Computed values

crystal	symmetry	case	functional	remark	formation enthalpy [eV/atom]
monoclinic Ti5S4Se6	C2/m, #12	C2/m configuration, 23% heteroatomic pairs	TM	doubtful: it includes the strain energy of another functional's geometry	-1.27
orthorhombic TaRh	Pmma, #51	-	SOGGA	-	-0.47